- TeSe2 (C2), neutral Te vacancy, 24-atom cell: DFT (LDA) calculated largest spacing between adjacent energy levels near the Fermi level 0.282 eV, calculated HOMO-LUMO gap 0.000 eV
- hexagonal GeSb4Te7 (P-3m1, trigonal), Cd-for-Sb substitution (Cd_Sb) (site 1 of 2), 1 of 16 replaced: hybrid DFT (HSE06) calculated largest spacing between adjacent energy levels near the Fermi level 0.592 eV, calculated HOMO-LUMO gap 0.000 eV [measured: GeSb4Te7 (amorphous): optical gap = 0.5 eV (film, optical transmission)]